Calculated properties

Formula	Space group	Theory	Remark	ΔE<sub>mix</sub> vs. I4/mmm Cs<sub>2</sub>PdCuCl<sub>6</sub> and I4/mmm Rb<sub>2</sub>PdCuCl<sub>6</sub> [meV/atom]
CsRbPdCuCl<sub>6</sub>	I-4m2	DFT (LDA)	doubtful: it includes the strain energy of another functional's geometry	4.128